| Compound | Case | Functional | Remark | Result |
|---|---|---|---|---|
| gaseous Co(CO)2(NO)(CNMe) | name: dicarbonyl(methyl isocyanide)(nitrosyl)cobalt | B2GP-PLYP-D3(BJ)//ωB97X-D3(BJ) | not checked against measurements | adiabatic IP 6.87 eV; AEA 0.13 eV; VDE (anion) 0.87 eV |
| gaseous Hf(OMe)4(NHMe2) | name: (dimethylamine)tetramethoxohafnium | PBE0-D3(BJ)//ωB97X-D3(BJ) | not checked against measurements; DFT may falsely share the charge between the ion's pieces | adiabatic ionisation energy (cation relaxes to weakly associated fragments) 7.57 eV |